Y2Pt3ZnGa4 (C222), gold on the platinum site (4-fold site), 1 in 9
functional: r²SCAN+rVV10
mean density of states in a window of roughly ±0.4 eV centred on EF: 0.461 states/eV per atom

Zr4C2PSe (P-6m2)
functional: BEEF-vdW
mean density of states in a window of roughly ±0.4 eV centred on EF: 0.363 states/eV per atom

Cu3ZnSn2O6 (P4mm)
functional: rev-vdW-DF2
remark: doubtful: two programs disagree under rev-vdW-DF2
mean density of states in a window of roughly ±0.4 eV centred on EF: 0.408 states/eV per atom

T′-phase La2CuO4, lithium on the copper site, 1 in 5
functional: vdW-DF
remark: doubtful: the average over energy may be far from the value at the Fermi level itself, and can even change the other way
mean density of states in a window of roughly ±0.4 eV centred on EF: 0.394 states/eV per atom

ordered Zr0.5Ti0.5Te2 (P2/m), silver on the zirconium site, 1 in 4
functional: r²SCAN+rVV10
mean density of states in a window of roughly ±0.4 eV centred on EF: 0.413 states/eV per atom

Pt9Zn2In (P4/mmm), neutral Pt vacancy (site 2 of 4), 24-atom cell
functional: r²SCAN+SOC
mean density of states in a window of roughly ±0.4 eV centred on EF: 0.717 states/eV per atom

MgAuSb (I-4m2), under -2% of biaxial strain in the (001) plane
functional: hybrid DFT (HSE06)
mean density of states in a window of roughly ±0.4 eV centred on EF: 0.113 states/eV per atom

MoB (C2/c)
functional: hybrid DFT (HSE06)
mean density of states in a window of roughly ±0.4 eV centred on EF: 0.334 states/eV per atom

θ-Al2Cu (I4/mcm), niobium on the copper site, 25% Nb
functional: DFT (r2SCAN)
mean density of states in a window of roughly ±0.4 eV centred on EF: 0.391 states/eV per atom

Zr4C3Si (P63/mmc), neutral hydrogen in an interstitial position, 64-atom cell
functional: DFT-PBEsol
remark: doubtful
mean density of states in a window of roughly ±0.4 eV centred on EF: 0.217 states/eV per atom

ordered Ta1.6Nb0.4C (P-1), manganese on the tantalum site (site 1 of 4), 1 in 16
functional: DFT-PBEsol
mean density of states in a window of roughly ±0.4 eV centred on EF: 0.373 states/eV per atom
spin polarization P close to the Fermi level: 2.88 %
total spin moment ms of the cell: 1.448 μ_B
maximum local spin moment: 1.623 μ_B

Ni7PdCu4Sn4 (Pmmm)
functional: hybrid DFT (HSE06)
mean density of states in a window of roughly ±0.4 eV centred on EF: 0.398 states/eV per atom
ΔH_mix relative to Pd2CuSn (Pmmm) and Ni2CuSn (Pmmm): 13.32 meV per atom